Calculated properties

Q: What does PBEsol on HSE06 geometries give for As substituting for Si (As_Si) in β-Si3N4 (space group P63/m, No. 176) (charge -2, spin 1/2, about C1 symmetry, nucleus: N with 2 Si at 1.64 Å, 2.46 Å from the atom with the most spin) (remark: this charge is never the stable one)?
A: The ¹⁴N isotropic hyperfine coupling constant is 38.6 MHz, the ¹⁴N anisotropic hyperfine constant b (A∥ = a + 2b) is 5.52 MHz, the ¹⁴N quadrupole coupling constant e²qQ/h is -1.42 MHz and the net unpaired spin inside the atomic Voronoi polyhedron is 0.130 electrons.

Task: estimate the r²SCAN on HSE06 geometries result for the N–B complex (N_i–B_Ga) in GaN (gallium nitride) (charge +2, spin 1/2, about Cs symmetry, nucleus: N with 1 B at 1.46 Å and 3 Ga at 1.94 to 2.07 Å, 2.41 Å from the atom with the most spin) (remark: in a test radical the isotropic part was over 25% off the all-electron value).
Answer: ¹⁴N isotropic hyperfine coupling constant 6.59 MHz and ¹⁴N anisotropic hyperfine constant b (A∥ = a + 2b) 1.46 MHz

Task: estimate the r²SCAN on HSE06 geometries result for P substituting for Al (P_Al) in AlN (aluminum nitride) (charge -1, spin 1/2, about Cs symmetry, nucleus: N with 4 Al at 1.88 to 1.91 Å, 3.29 Å from the atom with the most spin, mean of 2 alike) (remark: this charge is never the stable one; in a test radical the isotropic part was over 25% off the all-electron value).
Answer: ¹⁴N isotropic hyperfine coupling constant 4.66 MHz and ¹⁴N anisotropic hyperfine constant b (A∥ = a + 2b) 0.72 MHz

Task: estimate the r²SCAN on HSE06 geometries result for the H–N complex (H_i–N_O) in Si2N2O (space group Cmc21, No. 36) (charge +1, spin 1/2, about Cs symmetry, nucleus: N with 1 H at 1.03 Å and 2 Si at 1.78 Å, part of the defect and with the most spin) (remark: in a test radical the isotropic part was over 25% off the all-electron value).
Answer: ¹⁴N isotropic hyperfine coupling constant 30.8 MHz and ¹⁴N anisotropic hyperfine constant b (A∥ = a + 2b) 26.7 MHz

Q: What does r²SCAN on HSE06 geometries give for O on N's site in h-BN (space group P63/mmc) (at the measured lattice, charge 0, spin 1/2, about Cs symmetry, nucleus: N with 3 B at 1.43 to 1.46 Å, 2.91 Å from the atom with the most spin, mean of 2 alike) (remark: in a test radical the isotropic part was over 25% off the all-electron value)?
A: The ¹⁴N isotropic hyperfine coupling constant is 0.79 MHz and the ¹⁴N anisotropic hyperfine constant b (A∥ = a + 2b) is 0.12 MHz.

Q: What does DD-PBE0 on HSE06 geometries give for the N–Mg complex (N_O–Mg_Si) in alpha-quartz SiO2 (charge +2, spin 1/2, about C1 symmetry, nucleus: N with 2 O at 1.31 to 1.47 Å, part of the defect and with the most spin)?
A: The ¹⁴N isotropic hyperfine coupling constant is 51.2 MHz, the ¹⁴N anisotropic hyperfine constant b (A∥ = a + 2b) is 48.5 MHz, the ¹⁴N quadrupole coupling constant e²qQ/h is 5.83 MHz and the net unpaired spin inside the atomic Voronoi polyhedron is 0.796 electrons.